DFT results

[LAK on r²SCAN geometries] amorphous InGaZnO4, O atom (bonded to 1 In and 3 Zn; 3.25 Å from the defect) at an O vacancy (charge +2; the missing O was bonded to 1 In and 3 Zn; nearest metals Zn at 2.0 Å, In at 2.2 Å, Zn at 2.4 Å, Zn at 2.7 Å and Zn at 3.3 Å) (remark: such values missed their lab check; a learned potential made the glass; includes a lasting rearrangement of the glass; the sign means little, as η is near 1): ¹⁷O quadrupolar coupling constant C_Q = -2.05 MHz